We ran LAK on r²SCAN geometries on an In atom (bonded to 5 O; to 4 O without the defect; 3.15 Å from the defect) at an O vacancy (charge +2; the missing O was bonded to 2 In and 2 Zn; nearest metals Zn at 2.3 Å, Zn at 3.1 Å, In at 3.1 Å and In at 3.2 Å) in low-density non-crystalline InGaZnO$_4$ (mass density 5.24 g/cm³) (remark: such values missed their lab check, which had only other elements; a learned potential made the glass) and found that its C_Q (e²qQ/h) of ¹¹⁵In is 239 MHz.

We ran LAK on r²SCAN geometries on an In atom (bonded to 6 O at 2.07 to 2.33 Å) in a-In$_2$O$_3$ (defect-free quenched configuration #4) (remark: such values missed their lab check, which had only other elements; a learned potential made the glass) and found that its C_Q (e²qQ/h) of ¹¹⁵In is -203 MHz.

When an In atom (bonded to 7 O; 3.22 Å from the defect) at interstitial H (charge -1; as H on metal; nearest metals In at 1.9 Å, In at 2.3 Å, In at 2.7 Å, In at 3.2 Å and Ga at 3.4 Å) in amorphous In-Ga oxide (In:Ga = 1:1) is calculated with r2SCAN (remark: such values missed their lab check, which had only other elements; a learned potential made the glass; usually not the lowest form at this charge), the C_Q (e²qQ/h) of ¹¹⁵In is -190 MHz and the EFG tensor asymmetry is 0.55.